Simulation summary

Within r2SCAN+rVV10//rev-vdW-DF2, the reaction Ru(C6H6)(tmm)* → Ru(tmm)* + C6H6* on Ru(0001) (tmm: trimethylenemethane) (remark: the same calculation in rev-vdW-DF2 missed its lab check; the path may rise further; only an estimate, as no saddle converged) is found to have an E_a from the adsorbed reactant of 1.17 eV and an E_TS relative to the gas-phase reactant of -0.93 eV.
C_i near the SiO2/4H-SiC(11-20) interface (0.9 Å into the 4H-SiC from interface 1, bonded to 1 C + 2 Si at charge +2, bonded to 1 C + 3 Si at charge -2) was studied in TASK (remark: one site in one model; a lower state of another sort isn't counted; the defect moves or rebonds away from this site; the same calculation in HSE06 missed its lab check), where its U_eff = E(q+1) + E(q−1) − 2E(q) at q = +1 equals 0.87 eV and its U_eff = E(q+1) + E(q−1) − 2E(q) at q = 0 equals 2.72 eV.
The recoil ejection of Cl from the surface of initially bare TiN(100), then modified (N replaced by 3 Cl: 1.4 per nm²) (kick along the outward normal to the Cl atom, which has 4 Cl-Ti bonds to the surface and lies 0.95 Å below the highest atom, 0.71 nm² cell at 0 K) was studied in r2SCAN (remark: not checked against measurements), where its neutral Cl removal energy at frozen geometry equals 4.58 eV.
The band of the Ge-Cl stretch of Cl bonded to Ge (one mode per cell) at the reacting site before the step H* + Cl* → HCl(g) (at neighbouring atoms of two dimers in one row (Si-H and Ge-Cl)) on (001)-oriented silicon (2×1 surface, bare apart from the active site) (2.4 nm² cell) was studied in PBEsol, where its average interatomic distance in the bonds that stretch equals 2.200 Å.
AlN(10-10), with one OH on each top Al and one H on each top N, after adsorbing 8.6 HCl per nm² (0.93 nm² cell) was studied in HSE06//r2SCAN+rVV10 (remark: a rebuilt layer, which a real surface needn't reach; the starting surface has a lower form), where its shift of the vacuum level from the unmodified surface, relative to the potential deep in the slab equals 1.57 eV.
Within HSE06 on r2SCAN geometries, an O atom (bonded to 2 In and 1 Ga at 1.82 to 2.20 Å) in InGaZnO4 quenched into the amorphous state at 270 K ps⁻¹ (defect-free, quenched sample 4) (remark: such values missed their lab check; a learned potential made the glass; the sign means little, as η is near 1) is found to have a ¹⁷O C_Q of 5.26 MHz.
W impurity at the Σ9 (221)[1-10] symmetric tilt grain boundary in face-centered cubic Rh (substituting for Rh 0.6 Å from the boundary plane, one solute atom per 0.87 nm²) was studied in r2SCAN (remark: this method missed its lab check), where its ΔE_seg (bulk Rh substitutional reference, negative = exothermic segregation) equals 0.14 eV.
Within HSE06 on r2SCAN+rVV10 geometries, an SnS-type monolayer of GeS (at -1% biaxial strain, in a form with no polar shift, on the polar form's lattice) (remark: not checked against measurements) is found to have a relative energy (polar phase set to zero) of 779.78 meV per 4-atom cell.
As substituting for O in m-ZrO2 (in its lowest form at each charge) was studied in HSE06 (remark: not checked against measurements), where its change in defect formation energy at -1.5% volumetric strain under hydrostatic deformation, charge state +1, Fermi level at the VBM equals 257 meV, its change in defect formation energy at +1.5% volumetric strain under hydrostatic deformation, charge state +1, Fermi level at the VBM equals -249 meV, its strain-induced shift in formation energy under -2% in-plane biaxial strain on (001), q = +1, E_F = E_VBM equals 426 meV, its strain-induced shift in formation energy under +2% in-plane biaxial strain on (001), q = +1, E_F = E_VBM equals -467 meV, its ΔE^f (q = +1, E_F = E_v, σ ∥ [100], ε = -1%) equals 136 meV and its ΔE^f (q = +1, E_F = E_v, σ ∥ [100], ε = +1%) equals -133 meV.
Sn on free-standing graphene with a quadruple vacancy formed by removing one C and its three nearest neighbours was studied in RPBE on r2SCAN+rVV10 geometries (remark: not checked against measurements; a lower path may be missing; leaving the opening costs more), where its cross-layer diffusion barrier starting at the landing site equals 2.11 eV.
Mode I cleavage on (110) in CaF2 (#225) (fluorite-type structure, cut between atomic planes 1.92 Å apart, with Ca and F outermost on both sides) was studied in r2SCAN (remark: on a k-mesh that may miss the band edges), where its calculated band gap of the widely separated, unrelaxed cleaved halves equals 5.81 eV.
Within HSE06 on r2SCAN geometries, an O atom (bonded to 3 In; 3.63 Å from the defect) at an O vacancy (charge 0; the missing O was bonded to 4 In; nearest metals In at 1.7 Å, In at 1.9 Å, In at 2.4 Å, In at 2.7 Å and In at 3.5 Å) in non-crystalline In–Ga–Zn oxide with [In]:[Ga]:[Zn] = 4:1:1 (remark: such values missed their lab check; a learned potential made the glass) is found to have a ¹⁷O C_Q of 3.47 MHz.
Within binary-encounter-Bethe (BEB) theory on Hartree-Fock orbitals with an ωB97M-V threshold, gaseous VO2Cl (name: chlorodioxovanadium) (remark: not checked against measurements; its ionization threshold is unsure; Hartree-Fock's electronic state may differ from DFT's) is found to have a total electron-impact ionization cross section Q_ion(12 eV) of 0.0259 Å², a total electron-impact ionization cross section Q_ion(15 eV) of 0.510 Å², a total electron-impact ionization cross section Q_ion(20 eV) of 2.28 Å², a total electron-impact ionization cross section Q_ion(30 eV) of 4.92 Å², a total electron-impact ionization cross section Q_ion(50 eV) of 7.37 Å² and a total electron-impact ionization cross section Q_ion(70 eV) of 8.14 Å².
Within harmonic transition-state theory on rev-vdW-DF2, Ir(CH2CHCH2)(CH2CHCH)(ads) → Ir(CH2CHCH2)(ads) + CH2CHCH(ads) on IrSi(011) with Si termination, axes b < a < c (remark: this method missed its lab check on barriers; the barrier may be too low, as DFT didn't follow the whole path) is found to have a log10 of the forward rate constant in s⁻¹ at 200 °C of 10.3, a log10 of the forward rate constant in s⁻¹ at 300 °C of 10.9, a log10 of the forward rate constant in s⁻¹ at 400 °C of 11.4 and a common logarithm of the rate constant of the back reaction in s⁻¹ per site, at 300 °C and unit coverages of 6.8.
(001)-oriented polar orthorhombic HfO2 (space group Pca2_1) between short-circuited boron-terminated ZrB2(0001) electrodes (8 cation planes thick, AlB2-type ZrB2 strained to fit the film, abrupt single-domain model, polarization counted from cubic fluorite) was studied in RPBE on r2SCAN+rVV10 geometries (remark: the same calculation in r2SCAN+rVV10 missed its lab check; includes any change in the interface's bonding), where its n-type SBH difference between polarization states (away from minus toward the electrode) equals -0.71 eV.
Within scalar-relativistic CCSD(T), a neutral N atom interacting with a neutral Cu atom in vacuum (lowest electronic state found, relative to the separate atoms) (remark: not checked against measurements) is found to have a V(r = 0.4 Å) of 816.1 eV, a V(r = 0.45 Å) of 570.4 eV, a V(r = 0.5 Å) of 401.6 eV, a V(r = 0.6 Å) of 209.0 eV, a V(r = 0.7 Å) of 116.4 eV and a V(r = 0.8 Å) of 68.12 eV.
Within HSE06, an O self-interstitial in monoclinic HfO2 (net spin 0 μB at charge 0 and 1 μB at charge -1) (remark: one charge is never the lowest (negative U)) is found to have a trap level E_t − E_v (−/0) of 2.89 eV and a trap depth E_c − E_t (−/0) of 2.83 eV.
N substituting for O in quartz (SiO2) (#154) (charge +1, spin 1, about C1 symmetry, nucleus: N with 2 Si at 1.80 to 1.81 Å, part of the defect and with the most spin) was studied in HSE06 (remark: HSE06, which gave the structure, may spread the hole too far), where its PAW-sphere p spin population of the atom equals 1.154 electrons.
Fe substituting for Si in beta-Si3N4 (#176) (charge -2, spin 2, about Cs symmetry) was studied in HSE06, where its spin population summed over all Fe atoms equals 3.58 electrons, its spin population summed over all N atoms equals 0.33 electrons and its spin population summed over all Si atoms equals 0.09 electrons.
Pca2₁ Hf0.5Zr0.5O2 with In on 3.12% and Ta on 3.12% of the cation sites (stress-free, one quasi-random Hf15Zr15InTaO64 cell) was studied in r2SCAN+rVV10 (remark: not checked against measurements), where its a-axis length equals 5.250 Å, its lattice constant b equals 5.037 Å and its c-axis lattice parameter equals 5.063 Å.
Within ωB97M-V//PBE0-D3(BJ), the gas-phase reaction CH3NCHC(CH2)OH → CH3NCHCCH + H2O (remark: not checked against measurements) is found to have a ΔH_298K of reaction of 158.1 kJ mol⁻¹.
In-substituted wurtzite AlN (25% of all cation sites) with neighboring c-plane cation layers filled one by one (stress-free, Al36In12N48 cell) was studied in r2SCAN (remark: not checked against measurements), where its a-axis length equals 3.204 Å and its c-axis lattice parameter equals 5.233 Å.
Within optB88-vdW//rev-vdW-DF2, the elementary step SiH3N(CH3)2* + * → SiH2N(CH3)2* + H* on NbSi2(10-12) with Si termination (remark: the same calculation in rev-vdW-DF2 missed its lab check; it probably has a faster way to split) is found to have an E_a from the adsorbed reactant of 0.08 eV and an E_TS relative to the gas-phase reactant of -1.45 eV.
the gas-phase dissociative electron attachment e⁻ + AsI3 → AsI2⁻ + I was studied in B2GP-PLYP-D3(BJ)//ωB97X-D3(BJ) (remark: not checked against measurements; a ground state's spin is unsure), where its thermochemical threshold E_th(0 K) equals -0.12 eV.
The P-H pair (P_Si–H_i) in 4H-SiC (4H polytype, charge 0, on the Si site with 4 C at 1.89 to 1.90 Å) was studied in r2SCAN (remark: such values missed their lab check), where its carbon 1s initial-state core-level shift (CLS) in binding energy with respect to the pristine crystal, for the one atom with the highest value among 3 inequivalent types 2.8 Å from the center of the defect equals 0.35 eV, its Si 2p binding-energy shift from the defect-free crystal in the initial-state approximation (average of 2 atoms 3.3 Å from the defect center) equals 0.03 eV, its initial-state shift in Si 2p core-electron binding energy (ΔCEBE) from its perfect-crystal value, for a single atom 3.4 Å from the defect center equals 0.00 eV and its initial-state shift in C 1s core-electron binding energy (ΔCEBE) from its perfect-crystal value, for a single atom 4.1 Å from the defect center equals -0.11 eV.
the AlCl3/InAs(110) adsorption system with a bare substrate (coverage 0.64 per nm², intact) was studied in HSE06-D3//r2SCAN+rVV10 (remark: the same calculation in r2SCAN+rVV10 missed its lab check; counts from the monomer, though the vapour can be largely dimers), where its E_ads (negative for stable adsorption) equals -2.37 eV.
Within PBEsol, migration of the Li interstitial in α-Al2O3 (#167) (path: the lowest for long-range travel within one plane, charge +1) (remark: a rival form or path lies close; not checked against measurements) is found to have a lowest eigenvalue of the saddle-point elastic dipole tensor relative to the orientation-averaged ground state (positive for lattice expansion) of 5.2 eV, a second-largest eigenvalue of the migration dipole tensor P_sad − ⟨P_gs⟩, ground state averaged over its orientations, positive sign for dilation of 8.1 eV and a largest principal value of the saddle-point elastic dipole tensor relative to the orientationally averaged ground-state dipole tensor (positive for lattice expansion) of 14.3 eV.
Within rev-vdW-DF2, the H-transfer step from adsorbed CH2CHCH2 to the Ir(111) surface, CH2CHCH2* → CH2CHCH* + H* (remark: not checked against measurements) is found to have a ΔE_rxn (species adsorbed separately) of -0.10 eV.
Within r2SCAN+rVV10, oxygen adatom on a clean cobalt (0001) surface (coverage 1.19 per nm²) is found to have a net charge of the adsorbed species by Bader partitioning of -1.02 e, a work function change upon adsorption of 0.14 eV and an unsigned net spin moment of the adsorbate by Hirshfeld population analysis of 0.22 μB.
A Ga-on-N antisite in wurtzite GaN (#186) (in its lowest form at each charge) was studied in DD-r2SCAN (remark: not checked against measurements), where its trap level E_t − E_v (0/+) equals 2.37 eV, its pressure dependence of the (+1/0) level above E_V, d(E_T − E_V)/dP equals 3 meV/GPa and its pressure coefficient of the (+1/0) transition level relative to the conduction band, as depth below the CBM equals 34 meV/GPa.
Within a collision-limit estimate on PBE0-D3(BJ), the gas-phase reaction HfCl3(OMe) → HfCl3 + OMe (remark: not checked against measurements) is found to have a log10 of the upper limit to the high-pressure-limit rate constant (s⁻¹) at 200 °C of -35.6, a log10 of the upper limit to the high-pressure-limit rate constant (s⁻¹) at 300 °C of -26.2 and a log10 of the upper limit to the high-pressure-limit rate constant (s⁻¹) at 400 °C of -19.5.
Within r2SCAN, an In atom (neighbours O at 2.16, 2.16, 2.19, 2.22, 2.24 and 2.31 Å; nearest metal Zn at 3.06 Å; 3.88 Å from the defect) at interstitial H (charge 0; as H on metal; nearest metals Zn at 1.7 Å, Zn at 1.7 Å, In at 2.8 Å, Zn at 3.0 Å and In at 3.0 Å) in amorphous In-Zn-O with In:Zn = 1:5 (remark: a learned potential made the glass; the structure isn't a minimum in HSE06; this form is never the stable one in HSE06) is found to have a site-projected s spin magnetisation (PAW sphere) of -0.002 electrons, an atomic p spin population (PAW sphere) of -0.002 electrons and a d component of the site-projected spin magnetisation (PAW sphere) of 0.000 electrons.